{"formula": "monoclinic Mg5HgO6", "sg": "C2/m, No. 12", "xc": "r²SCAN", "net magnetization [μB per atom]": 0.0}
{"formula": "monoclinic HfZr3S6", "sg": "C2/m, No. 12", "case": "(010) facet", "xc": "r2SCAN+rVV10", "surface energy [J m⁻²]": 0.9}